Li3Sc2AlS6 in C2/m / r²SCAN / Bader partial charge averaged over Li sites 0.91 e / Bader partial charge averaged over Sc sites 1.88 e / Bader partial charge averaged over Al sites 2.37 e / Bader partial charge averaged over S sites -1.47 e
orthorhombic AgAu₅In₂ in No. 55 / r²SCAN / Bader partial charge averaged over Ag sites 0.14 e / Bader partial charge averaged over Au sites -0.37 e / Bader partial charge averaged over In sites 0.85 e
tetragonal Yb₅Sn₃ in No. 140 / r²SCAN / Bader partial charge averaged over Yb sites 1.18 e / Bader partial charge averaged over Sn sites -1.96 e
Sr2Ga2Si in C2/m / r²SCAN / Bader partial charge averaged over Sr sites 1.33 e / Bader partial charge averaged over Ga sites -0.80 e / Bader partial charge averaged over Si sites -1.06 e
monoclinic Po₂Se₃ in No. 12 / r2SCAN+rVV10 / Bader partial charge averaged over Po sites 0.81 e / Bader partial charge averaged over Se sites -0.54 e
cubic U₃Ni₃Sb₄ in No. 220 / r²SCAN / Bader partial charge averaged over U sites 1.49 e / Bader partial charge averaged over Ni sites -0.62 e / Bader partial charge averaged over Sb sites -0.66 e
orthorhombic Sr₂CaAs₂ in No. 72 / r2SCAN+rVV10 / Bader partial charge averaged over Sr sites 1.42 e / Bader partial charge averaged over Ca sites 1.33 e / Bader partial charge averaged over As sites -2.08 e
cubic Rb₂TlInF₆ in No. 225 / r²SCAN / Bader partial charge averaged over Rb sites 0.92 e / Bader partial charge averaged over Tl sites 0.89 e / Bader partial charge averaged over In sites 2.16 e / Bader partial charge averaged over F sites -0.82 e
Y2TiAu3Al4 in P-4m2 / r²SCAN / Bader partial charge averaged over Y sites 1.73 e / Bader partial charge averaged over Ti sites 0.95 e / Bader partial charge averaged over Au sites -2.98 e / Bader partial charge averaged over Al sites 1.13 e
triclinic C₆H₁₆Cu₂N₂O₁₂ in No. 2 / r2SCAN+rVV10 / Bader partial charge averaged over N sites -1.32 e / Bader partial charge averaged over H sites 0.50 e / Bader partial charge averaged over Cu sites 1.22 e / Bader partial charge averaged over C sites 1.20 e / Bader partial charge averaged over O sites -1.26 e
monoclinic PdInBi₃ in No. 12 / r2SCAN+rVV10 / Bader partial charge averaged over Pd sites -0.63 e / Bader partial charge averaged over In sites 0.35 e / Bader partial charge averaged over Bi sites 0.09 e
rhombohedral MgZr₂C in No. 160 / r²SCAN / Bader partial charge averaged over Mg sites 0.46 e / Bader partial charge averaged over C sites -2.39 e
cubic K₉Fe₂S₇ in No. 198 / r2SCAN+rVV10 / Bader partial charge averaged over K sites 0.79 e / Bader partial charge averaged over Fe sites 1.01 e / Bader partial charge averaged over S sites -1.31 e
CsLiBa2I6 in R3 / r2SCAN+rVV10 / Bader partial charge averaged over Cs sites 0.82 e / Bader partial charge averaged over Li sites 0.92 e / Bader partial charge averaged over Ba sites 1.51 e / Bader partial charge averaged over I sites -0.79 e
monoclinic PbSeO₃ (lead selenite) in No. 11 / r²SCAN / Bader partial charge averaged over Pb sites 1.49 e / Bader partial charge averaged over Se sites 2.00 e / Bader partial charge averaged over O sites -1.16 e
cubic Cd₄TeSe₃ in No. 215 / r2SCAN+rVV10 / Bader partial charge averaged over Cd sites 0.76 e / Bader partial charge averaged over Te sites -0.60 e / Bader partial charge averaged over Se sites -0.81 e
rhombohedral V₂AlC (vanadium aluminum carbide) in No. 160 / r²SCAN / Bader partial charge averaged over V sites 1.02 e / Bader partial charge averaged over Al sites -0.27 e / Bader partial charge averaged over C sites -1.77 e
Y5RhIn4 in P4/mmm / r²SCAN / Bader partial charge averaged over Y sites 1.43 e / Bader partial charge averaged over Rh sites -1.90 e / Bader partial charge averaged over In sites -1.32 e
hexagonal Ta₃VB₈ in No. 191 / r²SCAN / Bader partial charge averaged over Ta sites 1.53 e / Bader partial charge averaged over V sites 1.29 e / Bader partial charge averaged over B sites -0.74 e
tetragonal SmVO₄ (samarium vanadate) in No. 88 / r²SCAN / Bader partial charge averaged over Sm sites 2.30 e / Bader partial charge averaged over V sites 2.30 e / Bader partial charge averaged over O sites -1.15 e
alluaudite-like NaCo₃(HPO₄)₂(PO₄) / r2SCAN+U / Bader partial charge averaged over Na sites 0.90 e / Bader partial charge averaged over Co sites 1.49 e / Bader partial charge averaged over H sites 0.67 e / Bader partial charge averaged over P sites 3.88 e / Bader partial charge averaged over O sites -1.53 e
orthorhombic ZrPd₅Au₆ in No. 65 / r²SCAN / Bader partial charge averaged over Zr sites 1.92 e / Bader partial charge averaged over Pd sites -0.06 e / Bader partial charge averaged over Au sites -0.27 e
orthorhombic ZnCrSnSe₄ in No. 74 / r²SCAN / Bader partial charge averaged over Zn sites 0.84 e / Bader partial charge averaged over Cr sites 1.24 e / Bader partial charge averaged over Sn sites 1.23 e / Bader partial charge averaged over Se sites -0.83 e
In2AlSe4 in I-42m / r2SCAN+rVV10 / Bader partial charge averaged over In sites 1.01 e / Bader partial charge averaged over Al sites 2.21 e / Bader partial charge averaged over Se sites -1.06 e
orthorhombic NbAlB in No. 63 / r²SCAN / Bader partial charge averaged over Nb sites 0.78 e / Bader partial charge averaged over Al sites 0.35 e / Bader partial charge averaged over B sites -1.13 e
Cs3Rb3Zn2O5 in Cm / r²SCAN / Bader partial charge averaged over Cs sites 0.78 e / Bader partial charge averaged over Rb sites 0.80 e / Bader partial charge averaged over Zn sites 1.06 e / Bader partial charge averaged over O sites -1.37 e
Y2HfAs3 in P-3m1 / r²SCAN / Bader partial charge averaged over Y sites 1.78 e / Bader partial charge averaged over Hf sites 1.80 e / Bader partial charge averaged over As sites -1.79 e
RhIn6Bi2 in P-62m / r2SCAN+rVV10 / Bader partial charge averaged over Rh sites -1.00 e / Bader partial charge averaged over In sites 0.29 e / Bader partial charge averaged over Bi sites -0.37 e
hexagonal Sr₂CaAu₆ in No. 191 / r²SCAN / Bader partial charge averaged over Sr sites 1.46 e / Bader partial charge averaged over Ca sites 1.49 e / Bader partial charge averaged over Au sites -0.73 e
monoclinic CsFeScTe₃ in No. 11 / r2SCAN+rVV10 / Bader partial charge averaged over Cs sites 0.78 e / Bader partial charge averaged over Fe sites 0.63 e / Bader partial charge averaged over Sc sites 1.70 e / Bader partial charge averaged over Te sites -1.03 e
orthorhombic Sr₄MnN₄ in No. 62 / r²SCAN / Bader partial charge averaged over Sr sites 1.43 e / Bader partial charge averaged over Mn sites 0.95 e / Bader partial charge averaged over N sites -1.67 e
orthorhombic Sc₅Ge₂Se₂ in No. 64 / r²SCAN / Bader partial charge averaged over Sc sites 1.43 e / Bader partial charge averaged over Ge sites -1.99 e / Bader partial charge averaged over Se sites -1.60 e